DFT results

Si at the Σ13 (510)[001] symmetric tilt grain boundary in fcc Cu, substituting for Cu 1.5 Å from the boundary plane, one solute atom per 0.98 nm² | r²SCAN (remark: this method missed its lab check) | segregation energy relative to a substitutional site in bulk Cu (negative = favorable segregation): -0.02 eV
As segregant at the N-terminated Cu(111)/TiN(111) coincidence interface, solute on the most open Cu site, one per 0.66 nm², 4:3 cell match, 30° rotation, TiN strain -2.4% and -2.4% | r²SCAN (remark: not checked against measurements; an idealized interface, with no sites tried inside the TiN) | segregation energy relative to a substitutional site in bulk Cu (negative = favorable segregation): 0.20 eV